We ran DFT-r2SCAN on LaAlV2O8 (P-3m1) and found that its field gradient Vzz (La) is -32.4 ×10²¹ V/m², its field gradient's asymmetry (La) is 0.00, its quadrupole coupling size (La) is 161 MHz, its highest NQR line (La) is 34.6 MHz, its field gradient Vzz (Al) is -0.61 ×10²¹ V/m² and its field gradient's asymmetry (Al) is 0.00.
We ran r²SCAN+rVV10 on K2TaI2Br4 (P-1) and found that its sizes of spin moments (with spin-orbit coupling, Ta) is 0.58 μB.
When Mn8O13F3 (P1) is calculated with r²SCAN+U, the states at the Fermi level per eV per atom of its element (Mn 3d) is 0.058, the states at the Fermi level per eV per atom of its element (O 2p) is 0.033 and the states at the Fermi level per eV per atom of its element (F 2p) is 0.016.
When FrCmO2 (P6_3/mmc) is calculated with DFT-HSE06, the theoretical least direct gap is 3.32 eV and the theoretical band gap with spin-orbit coupling is 2.88 eV.